Calculated properties

Formula; System; Method; Remark; Result
rock-salt MgO supercell with 8 of its 16 Mg atoms replaced by Cd; P1, one SQS, σ_ij = 0; r²SCAN+rVV10; not checked against measurements; "effective coordination number of Mg 5.8; largest displacement of Mg from its ideal site 0.11 Å; largest displacement of O from its ideal site 0.21 Å"
non-polar orthorhombic (Pbcn) Hf0.5Zr0.5O2 with Mg on 6.25% of the cation sites and W on 6.25% of the cation sites; stress-free, one quasi-random Hf14Zr14Mg2W2O64 cell; r²SCAN+rVV10; -; "effective coordination number of Mg 5.9; mean bond length of Mg 2.105 Å; effective coordination number of Hf 5.7; mean bond length of Hf 2.073 Å; effective coordination number of Zr 5.7; mean bond length of Zr 2.091 Å"